formula  space group  system  functional  remark  change in the relaxed work of separation per P atom (its segregation energy from the crystal to the new surface, negative if it embrittles) [eV]  relative change in the relaxed work of separation (from the pure crystal's) [%]
Ir  Fm-3m  cleavage through a sheet of P on Ir sites in the (111) plane, 3.91 P per nm² or 1 per 4 primitive cells of the plane, neutral cell, cut between atomic planes 2.22 Å apart  PBEsol on rescaled r²SCAN geometries  the same calculation in r2SCAN missed its lab check  -1.34  -15.9